Simulation summary

r2SCAN ΔSCF on r2SCAN+rVV10 geometries gives a surface Hf atom (bonded to 6 O, and to N of the adsorbate; 1.5 Å below the adsorbate-free surface's top heavy atom) beside the adsorbed product of the step O-H* + Ta(NMe2)5 → O-Ta(NMe2)4* + HNMe2 on hydroxylated monoclinic HfO2(-111), with 2.3 terminal OH and 2.3 bridging OH per nm² (coverage 0.76 per nm²) (remark: its lab check passed, but had no case like this; its calibration, in a metal, may not carry over; the product may have lower forms; less sure for a transition metal in a compound) a core-level Hf 4f7/2 binding energy (from the vacuum level of the adsorbate-free surface, calibrated to one measured line) of 21.33 eV.